surface reaction IrF2_ads → IrF_ads + F_ads on single-crystal Ir(100) by rev-vdW-DF2 => stretched Ir-F bond length in the TS geometry (bond breaking) 2.03 Å, ν‡ (magnitude of the imaginary frequency, fixed slab) 92 cm-1, net adsorbate charge at the transition state from Bader analysis -0.38 e, zero-point energy contribution to the forward activation barrier -0.01 eV